Computed values

r2SCAN+rVV10 gives a (0001)-oriented rhombohedral BaB2S4 surface (space group R-3c) (Ba termination above 3 S, from the bulk band edges) an IP of 7.16 eV.
DFT-HSE06 predicts that the (102) surface of Cu[B(OH)4]Cl (space group P4/n) (ending in Cl (out of Cu2O2H2Cl2) over H (out of OH), O (out of BO), half a plane of H, half a plane of H, O, B (out of BO), O (out of OH), Cu2O2H2Cl (out of Cu2O2H2Cl2) and OH, from the bulk band edges) has an IP of 8.75 eV.
DFT-HSE06 gives a (1 0 -2)-oriented monoclinic SnPO3F surface (space group P21/c) (F (out of OF) termination above O (out of OF) and O, from the bulk band edges) an IP of 7.41 eV.
DFT-HSE06 predicts that a (1 0 0)-oriented half-Heusler TaCoSn surface (space group F-43m) (a half layer of Co termination above TaSn, from the bulk band edges) has an IP of 4.73 eV.
DFT-HSE06 predicts that the (11-20) surface of 2H-BaNiO3 (space group P63/mmc) (ending in O over BaNiO, from the bulk band edges) has an IP of 6.99 eV.
r2SCAN+rVV10 predicts that a (1 0 0)-oriented tetragonal ordered Hg0.5Zn0.5Te surface (space group P-4m2) (ZnTe termination above HgTe, from the bulk band edges) has an IP of 5.08 eV.
DFT-r2SCAN gives a (1 1 -1)-oriented monoclinic Ag3VO4 surface (a half layer of Ag termination above O, from the bulk band edges) an IP of 5.63 eV.
DFT-r2SCAN predicts that a (11-20)-oriented rhombohedral BaCN2 surface (space group R-3c) (2 N termination above Ba2C2, from the bulk band edges) has an IP of 4.33 eV.
DFT-r2SCAN predicts that the (112) surface of LaY(AsO4)2 (space group I-4) (ending in O over 2 O, from the bulk band edges) has an IP of 7.66 eV.
DFT-r2SCAN gives a (0001)-oriented rhombohedral Sc6MoO12 surface (space group R-3) (3 O termination above 3 O and 3 Sc, from the bulk band edges) an IP of 7.00 eV.
DFT-r2SCAN gives the (010) surface of Sr2CaMoO6 (space group P21/c) (ending in O over O and Sr, from the bulk band edges) an IP of 6.56 eV.
r2SCAN+rVV10 gives the (12-32) surface of Ba3YScS6 (space group R-3c) (ending in YS (out of Y2S3) over S, from the bulk band edges) an IP of 5.02 eV.
r2SCAN+rVV10 predicts that a (1 0 -1)-oriented triclinic C2H4CuN8O2 surface (space group P-1) (H termination above N, from the bulk band edges) has an IP of 6.72 eV.
r2SCAN+U predicts that a (0 1 1)-oriented surface of triclinic LaNiO2(O2) (space group P-1) (O termination above LaNi, from the bulk band edges) has an IP of 5.25 eV.
DFT-HSE06 gives the (110) surface of BaGaAlTe4 (space group P4/nbm) (ending in half a plane of Ba over Te, from the bulk band edges) an IP of 4.21 eV.
DFT-HSE06 gives a (1 0 2)-oriented tetragonal ordered Mg0.5Hg0.25Cd0.25S surface (space group I-42m) (Mg2HgCdS4 termination above Mg2HgCdS4, from the bulk band edges) an IP of 6.77 eV.